Formula  Symmetry  Case  Functional  Remark  Result
C₄GaTi₈  I4/m  Br interstitial  r2SCAN meta-GGA  with the framework broken  E_b of one added Br atom -1.33 eV
Hf5Ge4  Pnma  interstitial Br  r2SCAN meta-GGA  -  E_b of one added Br atom -3.65 eV; relaxation volume Ω_rel of an interstitial bromine atom 24.9 Å3; change in total cell magnetisation on addition of one bromine atom 0.00 Bohr magnetons
IrSi64  R-3m  interstitial Br  r2SCAN meta-GGA  with the framework broken  E_b of one added Br atom -1.77 eV
Ga₂La₅Rh  Pbam  Br interstitial  r2SCAN meta-GGA  for that concentration alone, with the framework broken  E_b of one added Br atom 2.29 eV
Zr2GaC  P63/mmc  interstitial Br  r2SCAN meta-GGA  with one Ga atom pushed out of its site, with the framework broken  E_b of one added Br atom 1.82 eV